Computed values

lone Mo adatom on the Si-alloyed Al(111) surface, with Si in 25% of top-layer sites
functional: r²SCAN+rVV10
remark: not checked against measurements; the adatom is metastable, as it's lower once it enters or rearranges the surface; the added element's arrangement is assumed
lowest-barrier direction's hop activation energy: 1.135 eV
energy barrier for the exchange mechanism with a surface atom: 0.170 eV

single B atom adsorbed on clean orthorhombic NiSi(010) (Pnma axes, b shortest)
functional: rev-vdW-DF2
remark: the same calculation in r2SCAN+rVV10 missed its lab check on barriers; a lower route may have been missed; it lies within the top layers, so is no ordinary adatom; probably depends on the cell's size; the thin slab distorts; the surface is metastable, as it has a lower form
lowest-barrier direction's hop activation energy: 0.702 eV
hopping barrier in the direction with the second-lowest diffusion barrier: 1.162 eV

isolated S adatom on clean wurtzite ZnO(101̄0)
functional: PBEsol
remark: the same calculation in r2SCAN+rVV10 missed its lab check on barriers; assumes that the spin changes freely along the path
lowest-barrier direction's hop activation energy: 1.363 eV
hopping barrier in the direction with the second-lowest diffusion barrier: 1.363 eV

single Sb adatom on clean AlN(101̄0)
functional: PBEsol
remark: the same calculation in r2SCAN+rVV10 missed its lab check on barriers
lowest-barrier direction's hop activation energy: 0.519 eV

Zn adatom on W(100)
functional: RPBE
remark: the same calculation in r2SCAN+rVV10 missed its lab check on barriers
lowest-barrier direction's hop activation energy: 0.576 eV
hopping barrier in the direction with the second-lowest diffusion barrier: 0.612 eV

Mg adatom on Cu(111)
functional: PBEsol
remark: the same calculation in r2SCAN+rVV10 missed its lab check on barriers
lowest-barrier direction's hop activation energy: 0.023 eV

isolated Au adatom on H-terminated Ge(100)-(2×1) (one H per dimer atom)
functional: rev-vdW-DF2
remark: the same calculation in r2SCAN+rVV10 missed its lab check on barriers; the adatom is metastable, as it's lower once it enters or rearranges the surface; it may sink or react before it hops; it has partly or wholly broken a bond of the surface
lowest-barrier direction's hop activation energy: 0.609 eV
hopping barrier in the direction with the second-lowest diffusion barrier: 0.757 eV

N adatom on Ta(100)
functional: r²SCAN+rVV10
remark: this method missed its lab check on barriers
lowest-barrier direction's hop activation energy: 1.547 eV

Nb adatom on Zr(0001)
functional: PBEsol
remark: the same calculation in r2SCAN+rVV10 missed its lab check on barriers
lowest-barrier direction's hop activation energy: 0.177 eV

a single Sb adatom on Pd(100)
functional: RPBE
remark: the same calculation in r2SCAN+rVV10 missed its lab check on barriers; the program warned about an electronic state; the slab's magnetism may be an artefact
lowest-barrier direction's hop activation energy: 1.119 eV
energy barrier for the exchange mechanism with a surface atom: 0.818 eV

Re adatom on Rh(100)
functional: r²SCAN+rVV10
remark: this method missed its lab check on barriers; the adatom is metastable, as it's lower once it enters or rearranges the surface; the program warned about an electronic state
lowest-barrier direction's hop activation energy: 1.618 eV
energy barrier for the exchange mechanism with a surface atom: 0.624 eV

Al on 1L 1T-PtS₂ (one adsorbed atom)
functional: r²SCAN+rVV10
remark: this method missed its lab check on barriers; the adatom is metastable, as it's lower once it enters or rearranges the surface; it may sink or react before it hops; a lower route may have been missed; may depend on the cell and k-mesh
lowest-barrier direction's hop activation energy: 0.542 eV

N adatom on Re(0001)
functional: RPBE
remark: the same calculation in r2SCAN+rVV10 missed its lab check on barriers
lowest-barrier direction's hop activation energy: 0.548 eV

W on 1L 1T-HfSe₂ (one adsorbed atom)
functional: r²SCAN+rVV10
remark: this method missed its lab check on barriers
lowest-barrier direction's hop activation energy: 1.044 eV

single Mo adatom on 1.5%-biaxially-tensile-strained monolayer WS₂
functional: HSE06//r²SCAN+rVV10
remark: the same calculation in r2SCAN+rVV10 missed its lab check on barriers; the adatom is metastable, as it's lower once it enters or rearranges the surface; functionals disagree on its spin
lowest-barrier direction's hop activation energy: 0.037 eV

lone Ag adatom on 3% biaxially compressed Au(111)
functional: PBEsol
remark: not checked against measurements
lowest-barrier direction's hop activation energy: 0.061 eV